According to EAM (force field), rhombohedral AlCu₄Ni₂ in No. 160 (-2.4% biaxial strain in the (0001) plane, other dimensions held) has an elastic strain energy of 12.26 meV per atom and a direction-averaged in-plane stress σip (positive for tension) of -7.512 GPa.
At the DFT-PBEsol level, wurtzite-kesterite ZnCu₂SiS₄ (-4.5% biaxial strain in the (001) plane) shows an elastic strain energy of 35.58 meV per atom and a direction-averaged in-plane stress σip (positive for tension) of -6.881 GPa.
At the MACE-MPA-0 (machine-learned potential) level, tetragonal FeLaSi₃ in No. 107 (-4.5% uniaxial strain along [110], other dimensions held) shows an elastic strain energy of 23.93 meV per atom and a uniaxial normal stress (compression negative) of -10.43 GPa.
At the r2SCAN+D3(BJ)-ATM level, Mo3Te4 in R-3 (-2% uniaxial strain along [0001]) shows an elastic strain energy of 0.993 meV per atom and a uniaxial normal stress (compression negative) of -0.585 GPa.
According to PET-OMAD-S+D3(BJ) (machine-learned potential), tetragonal CS₂ in No. 136 (+2.25% biaxial strain in the (001) plane) (remark: doubtful: it relaxed to a cell whose proportions differ from the given one's by over 8%) has an elastic strain energy of 1.033 meV per atom and a direction-averaged in-plane stress σip (positive for tension) of 0.164 GPa.
According to mBEEF, orthorhombic Sn₄Se₃Te in No. 65 (-1.2% biaxial strain in the (010) plane) has an elastic strain energy of 3.768 meV per atom and a direction-averaged in-plane stress σip (positive for tension) of -1.639 GPa.
According to MACE-MPA-0+D3(BJ) (machine-learned potential), trigonal GaAl₆ScN₈ in No. 156 (+2.4% uniaxial strain along [0001]) has an elastic strain energy of 5.093 meV per atom and a uniaxial normal stress (compression negative) of 6.399 GPa.
At the PET-OMAD-S (machine-learned potential) level, triclinic Cd₂AuAg₃O₈ in No. 2 (-1.2% biaxial strain in the (010) plane) shows an elastic strain energy of 1.908 meV per atom and a direction-averaged in-plane stress σip (positive for tension) of -2.095 GPa.
At the MACE-MPA-0 (machine-learned potential) level, hexagonal Al₃Ir₂RuSc₃ in No. 189 (-1.2% uniaxial strain along [0001]) shows an elastic strain energy of 0.997 meV per atom and a uniaxial normal stress (compression negative) of -1.650 GPa.
According to HISS, tetragonal GaPd₅Zr in No. 123 (-2% uniaxial strain along [001]) (remark: doubtful) has an elastic strain energy of 3.154 meV per atom.
According to PET-OMAD-S (machine-learned potential), hexagonal Bi₂Si₃O₉ in No. 176 (+2.4% uniaxial strain along [1-100], other dimensions held) has an elastic strain energy of 2.976 meV per atom and a uniaxial normal stress (compression negative) of 2.812 GPa.
According to CHGNet 0.3.0 (machine-learned potential), tetragonal Mo₈NbTa in No. 83 (+1% biaxial strain in the (100) plane) has an elastic strain energy of 1.767 meV per atom and a direction-averaged in-plane stress σip (positive for tension) of 1.737 GPa.
At the r2SCAN+D3(BJ) level, monoclinic C₅H₄F₂OS₂ in No. 15 (+1.5% biaxial strain in the (100) plane) shows an elastic strain energy of 0.470 meV per atom and a direction-averaged in-plane stress σip (positive for tension) of 0.367 GPa.
According to PET-OMat-S (machine-learned potential), η2-AlCu in C2/m (+2.25% biaxial strain in the (001) plane) has an elastic strain energy of 8.855 meV per atom and a direction-averaged in-plane stress σip (positive for tension) of 4.333 GPa.
At the DFT-r2SCAN level, rhombohedral Zn₃HgS₂Se₂ in No. 160 (-1% biaxial strain in the (0001) plane) shows an elastic strain energy of 1.827 meV per atom and a direction-averaged in-plane stress σip (positive for tension) of -1.229 GPa.
According to PET-MAD-S 1.6 (machine-learned potential), hexagonal AlHf₄C₂Se in No. 187 (-0.75% biaxial strain in the (0001) plane) has an elastic strain energy of 1.668 meV per atom and a direction-averaged in-plane stress σip (positive for tension) of -2.246 GPa.